Calculated properties

With r2SCAN, we obtain for AcCuSn (space group P42mc) a density of 8.28 g/cm3, a decomposition energy ΔEd (compound minus competing phases) of 29 meV per atom, an E_coh of 4.16 eV per atom and an electronic DOS g(EF) of 0.52 per eV per atom.